{"formula": "hydroxylated α-cristobalite SiO2(101) (single silanols, 4.9 OH/nm²)", "case": "loss peak (mostly the bend of OH bonded to Si) in the infrared difference spectrum (after less before, reacting groups only, field normal to the surface, 20 cm-1 line width) of the step Sn-O-H* + HfCl4 → Sn-O-HfCl3* + HCl (earlier: SnCl4 binds at O-H and loses Cl as HCl, then H2O replaces the grafted group's Cl with OH, releasing HCl (three times)), cell area 1.6 nm²", "xc": "r2SCAN+rVV10", "remark": "not checked against measurements; the product may have lower forms", "infrared intensity lost (per cell, as that of one line of the same height) [km/mol]": 23}